{"compound": "A-La₂O₃", "system": "Sc dopant on a La site, charge +1, spin 1/2, about Cs symmetry, nucleus: La with 7 O at 2.33 to 2.71 Å, 5.25 Å from the atom with the most spin, mean of 2 alike", "method": "PBEsol on HSE06 geometries", "remark": "the isotropic part lacks core polarization", "¹³⁹La Fermi contact hyperfine coupling [MHz]": -3.55, "axial component T of the ¹³⁹La A-tensor (A∥ = a_iso + 2T) [MHz]": 3.13}